Relaxed structures from a DFT study of interstitial H in amorphous Sn-Zn oxide (Sn:Zn = 1:1)

They can include metastable forms and reference structures, such as a clean host or a free molecule. Learned potentials proposed many of the starting structures, and made any amorphous part.

A periodic cell (HO93Sn31Zn31, charge +1), relaxed in r2SCAN:
156
Lattice="12.501 0 0 0 12.501 0 0 0 12.501" pbc="T T T"
O 1.294 11.682 0.088
Zn 2.718 0.512 0.174
Zn 5.152 3.094 0.163
Zn 1.226 9.714 0.223
O 5.778 1.153 0.336
O 10.342 3.93 0.371
Zn 10.618 9.43 0.368
O 8.213 5.607 0.647
O 11.152 0.48 0.749
O 1.259 6.884 0.722
Zn 4.639 10.748 0.654
O 3.396 2.263 0.808
Sn 11.857 2.573 0.817
Zn 2.31 3.858 0.776
Sn 7.296 0.042 1.074
Sn 8.51 3.599 1.105
O 8.634 1.589 1.291
O 0.499 4.168 1.348
O 4.564 7.244 1.384
O 2.563 9.366 1.546
O 12.014 9.988 1.541
O 6.371 10.76 1.488
O 10.655 6.798 1.595
Sn 0.236 12.015 1.734
O 3.752 12.151 1.737
O 0.903 1.465 1.785
O 7.799 8.323 1.812
Sn 12.372 5.938 1.997
O 8.845 11.516 1.953
H 3.982 5.239 2.082
Sn 2.739 7.455 2.118
O 5.302 3.281 2.234
O 3.037 5.246 2.308
Sn 4.619 1.335 2.391
Zn 6.163 7.457 2.388
Sn 9.978 0.646 2.536
O 11.058 2.364 2.701
O 6.485 0.636 2.945
Zn 9.187 7.372 2.885
Sn 7.629 10.028 2.923
Zn 2.99 10.701 2.853
O 8.224 3.911 3.058
O 1.015 7.05 3.244
Zn 11.253 9.76 3.36
O 1.432 11.683 3.356
O 11.384 11.873 3.397
Zn 0.487 2.215 3.523
O 11.499 5.108 3.595
Sn 6.262 4.133 3.732
O 6.364 6.063 3.684
O 9.447 9.254 3.746
O 3.205 8.043 4.031
O 6.319 8.797 4.045
Zn 9.664 4.604 4.164
O 9.276 1.061 4.342
O 3.921 1.261 4.279
Zn 2.938 4.809 4.299
O 4.195 10.745 4.307
O 1.411 3.617 4.41
O 9.012 6.465 4.635
O 7.705 11.196 4.633
Sn 7.365 0.692 4.868
O 6.536 2.553 4.898
O 0.089 9.525 4.897
O 4.622 4.386 5.024
Sn 0.339 11.752 5.021
Sn 1.335 7.79 5.144
Sn 4.639 8.971 5.2
O 0.152 1.29 5.264
Sn 0.078 4.853 5.267
Zn 7.11 6.761 5.392
Zn 8.721 9.825 5.581
Zn 10.591 1.536 5.669
O 10.684 3.704 5.651
O 1.992 5.88 5.734
Sn 3.879 12.222 5.651
Zn 4.479 2.547 5.827
O 12.138 6.794 5.807
Zn 10.22 6.907 6.085
O 2.03 11.44 6.149
O 5.845 0.14 6.22
O 5.332 7.447 6.329
O 2.666 8.605 6.446
O 7.269 5.169 6.638
O 9.932 8.737 6.643
O 11.594 11.668 6.552
O 8.178 1.481 6.659
Zn 1.317 2.146 6.684
Zn 7.27 3.199 6.655
O 3.182 1.337 6.798
Zn 11.542 9.73 6.772
O 4.592 10.45 6.845
Zn 5.183 5.199 6.891
O 0.4 3.966 7.061
O 7.54 9.728 7.154
O 5.412 3.278 7.349
Sn 6.395 11.237 7.613
O 10.723 1.643 7.671
Sn 10.876 3.711 7.705
Zn 1.878 5.445 7.729
O 10.21 5.695 7.745
Sn 2.257 10.126 7.708
Zn 4.25 7.71 7.943
O 0.424 9.483 8.114
Zn 12.015 0.199 8.259
O 8.901 3.475 8.334
O 3.911 5.867 8.303
O 7.801 7.309 8.256
Sn 8.228 5.435 8.509
Sn 8.962 8.845 8.518
Sn 8.753 1.423 8.624
O 7.977 12.05 8.579
O 1.018 1.61 8.656
Zn 3.005 1.116 8.807
O 10.123 10.536 8.767
O 2.462 3.807 8.933
O 3.435 9.046 9.008
O 2.729 11.62 8.976
Zn 5.694 3.056 9.182
O 0.919 6.351 9.201
Zn 11.443 6.279 9.272
O 10.715 8.095 9.386
O 5.536 11.496 9.403
O 11.614 4.035 9.514
O 6.518 4.84 9.461
O 7.065 1.79 9.74
Sn 11.773 9.807 9.838
O 12.468 11.696 9.813
O 4.375 1.851 10.017
Sn 0.819 3.18 10.002
O 9.832 0.677 10.184
Sn 3.485 5.039 10.164
O 7.949 9.601 10.168
Sn 3.933 10.574 10.205
Sn 8.932 11.357 10.321
O 8.826 5.633 10.546
Sn 5.804 0.587 10.779
O 3.091 6.844 10.966
Zn 11.598 0.206 11.215
Sn 1.084 6.832 11.163
O 0.569 8.838 11.157
O 1.852 4.437 11.379
Sn 6.927 5.295 11.39
O 11.731 6.096 11.367
O 10.563 10.716 11.426
O 0.093 2.027 11.501
O 6.37 7.181 11.503
O 4.12 12.083 11.534
O 4.843 4.674 11.565
O 7.443 12.044 11.593
Zn 7.733 8.454 11.727
O 4.371 9.479 11.763
Zn 4.571 7.593 11.97
O 9.555 8.121 12.092
O 7.078 3.463 12.23
Sn 9.949 6.168 12.211

A periodic cell (HO93Sn31Zn31, charge +1), relaxed in HSE06:
156
Lattice="12.501 0 0 0 12.501 0 0 0 12.501" pbc="T T T"
O 1.304 11.698 0.126
Zn 2.765 0.478 0.175
Zn 5.15 3.08 0.165
O 5.799 1.137 0.311
Zn 1.186 9.736 0.257
O 10.326 3.919 0.372
Zn 10.563 9.479 0.364
O 8.21 5.592 0.624
Zn 4.683 10.74 0.628
O 1.23 6.888 0.731
O 11.143 0.49 0.758
O 3.413 2.232 0.843
Sn 11.834 2.58 0.82
Zn 2.286 3.807 0.809
Sn 7.31 0.042 1.061
Sn 8.506 3.599 1.104
O 8.629 1.592 1.296
O 0.471 4.175 1.347
O 4.541 7.234 1.403
O 11.984 10.029 1.528
O 6.4 10.768 1.481
O 10.648 6.772 1.602
O 2.547 9.352 1.551
Sn 0.226 12.052 1.739
O 3.797 12.132 1.735
O 0.875 1.494 1.789
O 7.787 8.312 1.883
Sn 12.364 5.934 2.008
O 8.847 11.526 1.954
H 3.956 5.279 2.068
Sn 2.717 7.454 2.12
O 5.311 3.258 2.243
O 3.021 5.252 2.315
Sn 4.638 1.317 2.397
Zn 6.137 7.463 2.431
Sn 9.97 0.65 2.536
O 11.037 2.366 2.696
Zn 2.976 10.711 2.838
O 6.498 0.635 2.933
Zn 9.186 7.384 2.915
Sn 7.624 10.03 2.927
O 8.212 3.932 3.043
O 1.004 7.053 3.243
O 1.422 11.702 3.347
Zn 11.266 9.793 3.362
O 11.393 11.903 3.4
Zn 0.46 2.241 3.53
O 11.506 5.115 3.61
Sn 6.253 4.125 3.729
O 6.354 6.046 3.71
O 9.458 9.28 3.744
O 3.192 8.026 4.032
O 6.273 8.835 4.036
Zn 9.664 4.61 4.163
O 9.273 1.057 4.338
O 3.949 1.231 4.277
Zn 2.941 4.821 4.312
O 4.145 10.729 4.324
O 1.397 3.644 4.407
O 7.71 11.209 4.613
O 9.012 6.464 4.658
Sn 7.369 0.694 4.858
O 6.558 2.555 4.888
O 0.115 9.531 4.888
O 4.623 4.363 5.03
Sn 0.36 11.767 5.02
Sn 1.34 7.789 5.136
Sn 4.616 8.97 5.199
O 0.163 1.294 5.268
Sn 0.08 4.866 5.276
Zn 7.1 6.734 5.418
Zn 8.744 9.849 5.567
Zn 10.592 1.553 5.664
O 10.689 3.716 5.663
O 1.986 5.892 5.746
Sn 3.885 12.209 5.655
Zn 4.496 2.524 5.825
O 12.149 6.801 5.801
Zn 10.229 6.912 6.098
O 5.857 0.121 6.2
O 2.036 11.445 6.161
O 5.326 7.47 6.326
O 2.656 8.62 6.43
O 11.619 11.666 6.538
O 9.96 8.755 6.63
O 8.181 1.48 6.651
Zn 1.32 2.149 6.697
Zn 7.269 3.195 6.655
O 7.261 5.162 6.668
O 3.191 1.319 6.79
Zn 11.585 9.728 6.758
O 4.602 10.458 6.838
Zn 5.178 5.156 6.933
O 0.396 3.972 7.055
O 7.56 9.743 7.136
O 5.419 3.245 7.358
Sn 6.405 11.233 7.594
O 10.723 1.651 7.667
Sn 10.885 3.71 7.709
Zn 1.866 5.45 7.749
Sn 2.268 10.12 7.707
O 10.224 5.687 7.758
Zn 4.275 7.692 7.952
O 0.441 9.503 8.131
O 7.86 7.308 8.233
Zn 12.013 0.196 8.251
O 8.917 3.475 8.333
O 3.918 5.859 8.345
Sn 8.248 5.435 8.512
Sn 8.989 8.862 8.478
Sn 8.752 1.429 8.607
O 7.975 12.059 8.556
O 1.031 1.611 8.668
Zn 3.014 1.089 8.801
O 10.13 10.552 8.751
O 2.436 3.83 8.942
O 3.454 9.044 8.993
O 2.742 11.591 8.985
Zn 5.708 3.044 9.196
O 0.919 6.363 9.242
Zn 11.437 6.29 9.287
O 10.72 8.126 9.384
O 5.557 11.482 9.386
O 11.637 4.03 9.502
O 6.562 4.822 9.454
O 7.081 1.774 9.741
Sn 11.766 9.832 9.833
O 12.45 11.709 9.823
O 4.393 1.813 10.008
Sn 0.817 3.165 10.014
O 7.955 9.611 10.1
O 9.814 0.677 10.159
Sn 3.436 5.035 10.195
Sn 3.967 10.557 10.187
Sn 8.924 11.363 10.285
O 8.828 5.658 10.547
Sn 5.824 0.571 10.767
O 3.05 6.815 11.023
Zn 11.561 0.234 11.206
Sn 1.049 6.888 11.179
O 0.55 8.869 11.164
O 1.87 4.34 11.4
Sn 6.934 5.273 11.375
O 11.712 6.124 11.376
O 10.531 10.721 11.397
O 0.044 2.04 11.502
O 4.852 4.633 11.508
O 6.353 7.144 11.477
O 4.152 12.055 11.517
Zn 7.731 8.408 11.58
O 7.455 12.031 11.58
O 4.391 9.466 11.74
Zn 4.566 7.579 11.987
O 9.514 8.125 12.126
O 7.075 3.467 12.24
Sn 9.935 6.184 12.225

A periodic cell (HO93Sn31Zn31, charge -1), relaxed in r2SCAN:
156
Lattice="12.501 0 0 0 12.501 0 0 0 12.501" pbc="T T T"
Zn 2.863 0.476 0.144
O 1.431 11.728 0.092
O 5.862 1.193 0.228
O 6.984 3.896 0.24
Zn 1.386 9.693 0.239
Zn 5.168 3.047 0.286
O 10.353 3.933 0.283
Zn 10.54 9.39 0.509
O 1.494 6.98 0.567
O 11.19 0.583 0.744
Sn 11.921 2.628 0.786
Zn 4.76 10.418 0.875
O 3.395 2.143 0.982
O 0.627 4.2 1.027
Sn 7.29 0.124 1.141
Zn 2.541 3.923 1.128
O 8.594 5.782 1.212
Sn 8.642 3.733 1.338
O 4.635 7.121 1.273
O 8.609 1.709 1.372
O 11.103 6.739 1.421
O 12.262 10.056 1.364
O 6.563 10.698 1.475
Zn 6.541 6.803 1.613
O 2.792 9.369 1.621
O 3.926 11.985 1.749
Sn 0.3 12.052 1.703
O 8.953 11.679 1.842
O 0.851 1.543 1.911
Sn 0.3 5.939 1.996
Sn 2.927 7.447 2.168
O 5.24 3.148 2.348
Sn 10.03 0.768 2.544
Sn 4.569 1.23 2.475
Zn 9.388 7.199 2.537
O 7.573 8.139 2.541
O 9.968 9.166 2.548
O 2.375 5.464 2.602
O 10.982 2.569 2.659
Sn 8.085 10.017 2.668
O 6.474 0.585 2.995
Zn 3.078 10.668 3
O 0.785 7.662 3.117
Zn 11.843 9.219 3.068
O 8.276 3.812 3.3
O 1.469 11.626 3.345
O 11.437 12.01 3.298
O 6.293 5.915 3.365
O 11.846 5.053 3.543
Zn 0.365 2.317 3.613
Sn 6.234 4.037 3.785
Zn 9.868 4.607 4.106
O 3.244 7.86 4.156
O 3.848 1.135 4.307
O 9.256 1.03 4.383
Zn 2.927 4.851 4.374
O 9.243 6.482 4.412
O 7.891 11.031 4.418
O 4.165 10.49 4.542
O 1.461 3.462 4.785
Zn 7.294 6.762 4.804
Sn 7.371 0.57 4.906
O 12.469 9.604 4.923
Sn 0.25 11.742 4.936
O 6.507 2.459 4.983
O 4.602 4.359 5.048
Sn 1.261 7.873 5.104
O 6.356 8.438 5.121
O 0.032 1.266 5.231
Sn 0.113 4.909 5.382
O 10.797 3.884 5.685
O 1.912 5.974 5.705
Sn 4.45 8.726 5.653
Zn 7.761 9.614 5.691
Sn 3.806 12.137 5.687
O 12.084 6.896 5.794
Zn 10.497 1.084 5.857
Zn 4.524 2.538 5.905
Zn 10.186 7.072 5.982
O 5.843 12.438 6.09
O 1.875 11.562 6.181
O 7.329 5.389 6.425
O 2.454 8.766 6.428
O 11.376 11.792 6.427
Zn 1.376 2.133 6.45
O 9.562 8.863 6.495
Zn 7.343 3.249 6.628
Zn 11.251 9.858 6.694
O 3.229 1.349 6.774
O 8.078 1.345 6.787
Zn 5.134 5.341 6.985
O 4.662 7.247 7.036
O 4.313 10.634 7.135
O 5.502 3.43 7.344
O 0.38 4.233 7.289
O 7.328 10.123 7.451
O 10.584 1.698 7.719
Sn 10.837 3.777 7.706
O 10.189 5.84 7.73
Zn 1.697 5.668 7.758
Sn 2.146 10.243 7.766
Sn 6.072 11.583 7.948
O 0.228 9.75 7.999
O 8.784 3.607 8.145
Zn 11.939 0.221 8.211
O 0.861 1.651 8.323
Sn 8.2 5.646 8.28
O 3.473 5.261 8.463
Sn 8.864 9.167 8.455
Zn 3.678 7.328 8.705
O 10.066 10.823 8.742
Zn 3.046 1.099 8.77
Sn 8.716 1.561 8.774
O 7.875 7.492 8.835
O 5.127 0.874 8.904
O 0.854 6.887 8.97
Zn 5.737 2.934 9.111
Zn 11.402 6.618 9.115
O 2.603 11.699 9.088
O 7.67 12.323 9.056
O 6.521 5.09 9.189
O 3.085 9.098 9.176
O 10.627 8.371 9.251
O 11.406 3.793 9.573
O 5.663 10.925 9.787
O 12.424 11.818 9.821
O 2.731 2.692 9.925
Sn 0.688 2.99 9.874
Sn 11.795 9.917 9.851
O 7.22 2.168 10.116
O 9.856 0.78 10.284
O 8.081 9.696 10.252
Sn 3.789 10.621 10.317
Sn 3.348 4.611 10.394
Sn 9.023 11.433 10.461
Sn 6.043 0.431 10.709
O 1.384 4.773 10.707
O 8.816 5.524 10.697
O 3.283 6.709 10.711
O 5.126 3.84 10.922
Sn 1.123 6.881 11.003
Sn 6.914 5.023 11.122
O 11.673 6.333 11.074
Zn 7.902 7.99 11.058
O 0.678 8.929 11.083
Zn 11.61 0.276 11.261
O 4.145 12.311 11.371
O 0.143 1.993 11.51
O 10.627 10.672 11.494
O 7.588 12.071 11.73
O 6.445 6.868 11.797
O 4.202 9.449 11.845
Zn 4.576 7.555 11.896
Sn 10.093 6.099 12.245
O 9.429 8.005 12.235
H 3.449 4.63 12.447

A periodic cell (HO93Sn31Zn31, charge -1), relaxed in HSE06:
156
Lattice="12.501 0 0 0 12.501 0 0 0 12.501" pbc="T T T"
Zn 2.896 0.457 0.146
O 1.437 11.741 0.119
O 5.89 1.187 0.192
O 7.004 3.894 0.215
Zn 1.365 9.711 0.24
Zn 5.186 3.034 0.276
O 10.353 3.927 0.298
Zn 10.536 9.413 0.501
O 1.469 6.958 0.574
O 11.197 0.588 0.753
Sn 11.913 2.624 0.793
Zn 4.802 10.496 0.795
O 3.42 2.125 1.002
O 0.613 4.189 1.049
Sn 7.319 0.146 1.116
Zn 2.526 3.899 1.135
O 8.601 5.777 1.211
Sn 8.64 3.74 1.328
O 4.587 7.101 1.281
O 8.623 1.72 1.375
O 11.098 6.719 1.438
O 12.246 10.086 1.367
O 6.597 10.73 1.442
O 2.753 9.35 1.623
Zn 6.469 6.855 1.685
Sn 0.304 12.069 1.713
O 8.961 11.701 1.846
O 3.955 11.984 1.76
O 0.845 1.551 1.911
Sn 0.29 5.926 2.007
Sn 2.883 7.445 2.167
O 5.27 3.129 2.341
Sn 10.038 0.774 2.548
Sn 4.59 1.223 2.484
Zn 9.357 7.213 2.53
O 7.555 8.181 2.532
O 9.95 9.179 2.544
O 2.356 5.47 2.609
O 10.985 2.56 2.66
Sn 8.087 10.044 2.654
O 6.494 0.592 2.977
Zn 3.083 10.659 2.982
O 0.772 7.651 3.124
Zn 11.835 9.227 3.062
O 8.271 3.822 3.282
O 1.471 11.626 3.342
O 11.45 12.031 3.303
O 6.3 5.902 3.399
Zn 0.359 2.322 3.618
O 11.849 5.052 3.556
Sn 6.234 4.024 3.776
Zn 9.859 4.623 4.112
O 3.225 7.85 4.148
O 3.88 1.106 4.306
O 9.253 1.009 4.381
Zn 2.917 4.859 4.385
O 9.231 6.494 4.418
O 7.873 11.028 4.402
O 4.147 10.472 4.554
O 1.447 3.473 4.796
Zn 7.286 6.747 4.847
Sn 7.371 0.574 4.895
O 12.477 9.608 4.916
Sn 0.268 11.736 4.933
O 6.522 2.461 4.975
O 4.602 4.335 5.028
Sn 1.251 7.873 5.101
O 6.337 8.428 5.139
O 0.049 1.252 5.228
Sn 0.107 4.916 5.388
Sn 4.428 8.701 5.63
O 10.793 3.906 5.695
O 1.896 5.983 5.709
Zn 7.737 9.622 5.689
Sn 3.816 12.123 5.689
Zn 10.512 1.065 5.847
O 12.084 6.899 5.788
Zn 4.539 2.526 5.908
Zn 10.188 7.077 5.986
O 5.857 12.426 6.079
O 1.886 11.558 6.178
Zn 1.38 2.128 6.449
O 2.448 8.78 6.409
O 11.4 11.793 6.419
O 7.332 5.384 6.452
O 9.564 8.867 6.5
Zn 7.337 3.247 6.636
Zn 11.254 9.871 6.71
O 3.236 1.335 6.764
O 8.069 1.347 6.782
Zn 5.131 5.335 6.984
O 4.632 7.237 7.016
O 4.314 10.66 7.141
O 0.366 4.239 7.282
O 5.499 3.429 7.354
O 7.331 10.12 7.455
O 10.578 1.702 7.703
Sn 10.836 3.772 7.704
O 10.185 5.827 7.744
Zn 1.678 5.655 7.772
Sn 2.157 10.247 7.76
Sn 6.079 11.581 7.936
O 0.247 9.76 8.009
Zn 11.942 0.231 8.216
O 8.793 3.599 8.152
O 0.863 1.664 8.332
Sn 8.211 5.633 8.291
Sn 8.868 9.159 8.447
O 3.462 5.267 8.486
Zn 3.669 7.321 8.707
O 10.068 10.809 8.723
Zn 3.049 1.096 8.764
Sn 8.712 1.554 8.754
O 7.9 7.48 8.822
O 5.13 0.854 8.912
O 0.85 6.878 8.994
O 7.677 12.314 9.03
Zn 5.747 2.956 9.131
Zn 11.394 6.62 9.134
O 2.609 11.684 9.1
O 6.555 5.073 9.211
O 10.638 8.384 9.242
O 3.106 9.104 9.155
O 11.422 3.784 9.555
Sn 11.801 9.917 9.847
O 5.683 10.919 9.77
O 12.413 11.813 9.824
O 2.725 2.699 9.93
Sn 0.687 2.986 9.886
O 7.221 2.135 10.091
O 9.852 0.768 10.245
O 8.097 9.692 10.237
Sn 3.818 10.611 10.29
Sn 3.332 4.613 10.406
Sn 9.028 11.428 10.427
Sn 6.067 0.417 10.689
O 1.376 4.765 10.71
O 8.81 5.548 10.729
O 3.255 6.701 10.731
O 5.12 3.879 10.928
Sn 1.108 6.873 11.015
Sn 6.911 5.065 11.143
O 11.665 6.328 11.093
Zn 7.918 7.996 11.069
O 0.663 8.92 11.085
Zn 11.594 0.28 11.26
O 4.193 12.261 11.391
O 0.12 2.004 11.512
O 10.617 10.674 11.467
O 7.614 12.077 11.708
O 6.426 6.895 11.785
O 4.196 9.459 11.834
Zn 4.552 7.561 11.908
Sn 10.092 6.104 12.266
O 9.44 8.005 12.251
H 3.439 4.614 12.447

A periodic cell (O93Sn31Zn31), relaxed in r2SCAN:
155
Lattice="12.501 0 0 0 12.501 0 0 0 12.501" pbc="T T T"
Zn 2.871 0.501 0.144
O 7.083 3.784 0.139
O 1.424 11.769 0.097
O 10.354 3.914 0.21
Zn 1.369 9.723 0.232
O 5.82 1.161 0.315
Zn 5.23 3.069 0.341
O 1.467 6.977 0.581
Zn 10.569 9.472 0.573
O 11.229 0.591 0.749
Sn 11.885 2.631 0.735
Zn 4.764 10.446 0.881
O 3.421 2.19 0.968
O 0.587 4.21 0.978
Sn 7.323 0.113 1.132
O 8.603 5.756 1.145
Sn 8.681 3.721 1.311
O 4.499 7.046 1.266
O 8.631 1.693 1.364
O 11.072 6.732 1.449
O 12.279 10.102 1.407
O 6.571 10.701 1.484
Zn 2.289 3.566 1.56
O 2.756 9.377 1.626
O 3.905 12.002 1.734
Sn 0.336 12.103 1.731
Zn 6.313 6.967 1.809
O 8.984 11.661 1.835
O 0.879 1.649 1.92
Sn 0.262 5.919 1.989
Sn 2.824 7.452 2.185
Sn 4.652 1.208 2.448
O 5.264 3.154 2.358
O 7.603 8.173 2.403
Zn 9.352 7.188 2.535
Sn 10.029 0.767 2.556
O 10.959 2.578 2.626
O 2.322 5.392 2.6
O 9.968 9.171 2.62
Sn 8.094 10.032 2.709
O 6.531 0.57 3.004
Zn 3.055 10.678 2.989
O 0.781 7.637 3.126
Zn 11.837 9.235 3.098
O 8.281 3.828 3.27
O 11.465 12.058 3.31
O 1.496 11.704 3.371
O 11.812 5.026 3.537
O 6.314 5.955 3.466
Zn 0.254 2.35 3.641
Sn 6.26 4.054 3.779
Zn 9.836 4.632 4.133
O 3.231 7.872 4.149
O 3.906 1.141 4.276
O 9.273 1.041 4.401
Zn 2.924 4.87 4.387
O 9.217 6.497 4.445
O 4.172 10.512 4.511
O 7.924 11.042 4.452
O 1.449 3.478 4.748
Sn 7.389 0.581 4.921
O 12.489 9.627 4.927
O 6.526 2.473 4.974
O 4.609 4.376 5.028
Zn 7.301 6.742 4.968
O 6.39 8.473 5.046
Sn 0.257 11.765 4.958
Sn 1.246 7.893 5.123
O 0.023 1.294 5.262
Sn 0.093 4.915 5.367
Sn 4.474 8.763 5.609
O 10.773 3.895 5.711
O 1.897 5.99 5.688
Zn 7.798 9.608 5.723
Sn 3.821 12.152 5.67
Zn 4.53 2.539 5.848
O 12.067 6.892 5.798
Zn 10.506 1.113 5.884
Zn 10.164 7.048 6.045
O 5.862 12.443 6.089
O 1.887 11.569 6.18
O 2.468 8.76 6.44
Zn 1.375 2.189 6.458
O 7.338 5.333 6.516
O 9.566 8.852 6.527
O 11.394 11.816 6.458
Zn 7.369 3.281 6.607
O 3.225 1.369 6.727
Zn 11.2 9.9 6.739
O 8.094 1.401 6.804
Zn 5.137 5.366 6.889
O 4.727 7.29 6.968
O 4.321 10.634 7.11
O 5.476 3.451 7.307
O 0.407 4.201 7.252
O 7.327 10.104 7.476
Sn 10.855 3.786 7.741
Zn 1.655 5.715 7.703
O 10.613 1.711 7.754
O 10.156 5.808 7.785
Sn 2.12 10.251 7.755
Sn 6.07 11.557 7.942
O 0.212 9.705 8.001
Zn 11.989 0.259 8.234
O 8.8 3.582 8.268
O 3.488 5.368 8.313
O 0.93 1.669 8.368
Sn 8.165 5.588 8.446
Sn 8.823 9.073 8.498
Zn 3.713 7.419 8.605
O 7.714 7.461 8.61
Zn 3.071 1.101 8.713
O 10.043 10.745 8.75
Sn 8.725 1.551 8.796
O 5.134 0.832 8.853
Zn 5.853 2.83 8.968
O 0.828 6.829 8.997
O 7.683 12.313 9.043
O 2.596 11.712 9.067
Zn 11.387 6.562 9.158
O 3.068 9.122 9.168
O 10.587 8.308 9.315
O 6.442 4.951 9.361
O 11.526 3.859 9.579
O 2.89 2.768 9.823
O 5.652 10.922 9.802
O 12.419 11.78 9.806
Sn 0.789 3.018 9.908
Sn 11.769 9.877 9.851
O 7.119 2.117 10.167
Sn 3.442 4.707 10.191
O 9.856 0.775 10.296
O 8.054 9.678 10.281
Sn 3.763 10.639 10.31
Sn 9.021 11.423 10.444
O 3.276 6.765 10.646
Sn 6.013 0.401 10.705
O 8.744 5.645 10.68
O 1.543 4.752 10.811
Sn 1.143 6.868 11.016
O 11.7 6.288 11.114
O 0.667 8.918 11.092
Zn 11.649 0.236 11.267
Sn 6.845 5.195 11.288
O 4.115 12.36 11.335
Zn 7.834 8.235 11.433
O 0.203 1.973 11.497
O 4.867 4.434 11.513
O 10.623 10.691 11.498
O 7.575 12.068 11.719
O 6.416 7.049 11.913
Zn 4.499 7.585 11.904
O 4.162 9.492 11.862
Sn 10.087 6.141 12.238
O 9.494 8.072 12.309

A periodic cell (HO93Sn31Zn31, charge +1), relaxed in r2SCAN:
156
Lattice="12.501 0 0 0 12.501 0 0 0 12.501" pbc="T T T"
O 1.322 11.613 0.149
Zn 2.703 0.491 0.232
Zn 5.092 3.05 0.2
Zn 1.205 9.615 0.333
O 5.746 1.108 0.406
O 10.268 3.877 0.35
Zn 10.538 9.328 0.355
O 1.26 7.063 0.703
Zn 4.619 10.672 0.699
O 11.141 0.471 0.766
Sn 11.837 2.558 0.836
O 8.163 5.535 0.771
O 3.341 2.268 0.854
Zn 2.303 3.916 0.875
Sn 7.261 12.464 1.143
Sn 8.482 3.503 1.165
O 0.428 4.184 1.207
H 4.444 6.016 1.244
O 8.612 1.511 1.324
O 4.551 6.979 1.307
O 2.806 9.346 1.486
O 11.974 9.944 1.522
O 10.773 6.682 1.608
Zn 6.786 6.864 1.618
O 6.334 10.69 1.622
Sn 0.227 11.987 1.748
O 3.758 12.125 1.781
O 0.855 1.452 1.86
O 7.967 8.298 1.94
O 8.838 11.47 2
Sn 0.088 5.963 2.05
O 5.291 3.245 2.24
Sn 2.735 7.47 2.216
Sn 4.616 1.309 2.426
O 2.514 5.414 2.399
Sn 9.967 0.616 2.577
O 10.994 2.391 2.705
Zn 9.444 7.418 2.915
Zn 3.055 10.665 2.921
O 6.488 0.639 2.995
Sn 7.665 9.96 2.996
O 8.252 3.84 3.113
O 0.869 7.478 3.225
O 1.423 11.542 3.349
O 6.39 6.059 3.379
Zn 11.307 9.735 3.38
O 11.399 11.872 3.401
Zn 0.427 2.251 3.584
O 11.719 5.051 3.591
Sn 6.252 4.139 3.703
O 9.515 9.258 3.836
Zn 9.818 4.511 4.076
O 3.267 8.093 4.079
Zn 2.925 4.815 4.213
O 3.94 1.247 4.317
O 9.3 1.021 4.402
O 4.294 10.713 4.363
O 9.154 6.378 4.545
O 6.645 8.73 4.514
O 1.482 3.484 4.63
O 7.691 11.201 4.67
Sn 7.368 0.703 4.911
O 6.542 2.589 4.925
O 4.628 4.448 4.961
Zn 7.236 6.805 5.028
O 0.026 9.599 5.015
Sn 0.355 11.734 5.031
Sn 1.29 7.843 5.19
O 0.146 1.254 5.275
Sn 0.143 4.864 5.344
Sn 4.729 8.949 5.299
Zn 8.474 9.646 5.601
O 10.766 3.845 5.687
O 1.992 5.917 5.683
Sn 3.919 12.225 5.697
Zn 10.588 1.13 5.838
Zn 4.507 2.612 5.835
O 12.138 6.809 5.857
Zn 10.228 6.864 6.084
O 2.043 11.482 6.16
O 5.865 0.147 6.28
O 5.146 7.401 6.474
O 2.579 8.637 6.519
O 11.506 11.789 6.533
Zn 1.375 2.209 6.59
Zn 7.34 3.338 6.619
O 7.33 5.404 6.616
O 8.167 1.528 6.679
O 9.831 8.681 6.671
O 3.24 1.379 6.822
Zn 5.207 5.377 6.826
Zn 11.367 9.843 6.812
O 4.589 10.453 6.913
O 0.435 4.019 7.159
O 5.47 3.45 7.298
O 7.457 9.66 7.276
O 10.688 1.674 7.738
Sn 10.858 3.743 7.703
Sn 2.183 10.192 7.746
Sn 6.39 11.243 7.678
Zn 1.877 5.406 7.763
O 10.165 5.755 7.813
Zn 3.945 7.694 7.986
O 0.33 9.607 8.097
Zn 12.04 0.255 8.32
O 8.84 3.531 8.277
O 3.827 5.822 8.335
Sn 8.203 5.496 8.546
Sn 8.969 8.895 8.537
Sn 8.721 1.47 8.646
O 0.991 1.634 8.622
O 7.983 12.079 8.592
Zn 2.978 1.189 8.82
O 10.138 10.582 8.767
O 2.487 3.709 9.005
O 7.805 7.362 8.977
O 2.721 11.685 8.987
Zn 5.664 3.029 9.099
O 3.284 9.091 9.086
O 0.914 6.367 9.199
Zn 11.433 6.328 9.297
O 10.713 8.148 9.414
O 5.516 11.546 9.442
O 11.565 4.018 9.533
O 6.474 4.854 9.467
O 7.042 1.822 9.762
Sn 11.775 9.839 9.881
O 12.447 11.736 9.878
O 4.386 1.876 10.05
Sn 0.783 3.185 10.016
O 7.922 9.71 10.133
O 9.801 0.726 10.23
Sn 3.478 4.995 10.201
Sn 3.908 10.614 10.223
Sn 8.93 11.408 10.358
O 8.83 5.438 10.659
Sn 5.793 0.606 10.835
O 3.118 6.84 10.95
Sn 1.091 6.837 11.162
Zn 7.821 8.181 11.216
O 0.6 8.858 11.15
Zn 11.561 0.238 11.254
O 11.733 6.1 11.338
O 1.833 4.494 11.397
Sn 6.93 5.151 11.393
O 0.087 2.022 11.52
O 10.518 10.674 11.455
O 4.834 4.664 11.63
O 4.086 12.081 11.578
O 7.426 12.064 11.641
O 4.606 9.493 11.684
Zn 4.596 7.629 11.845
O 6.443 7.041 11.895
O 9.501 7.961 12.1
O 7.051 3.371 12.286
Sn 9.995 6.028 12.286
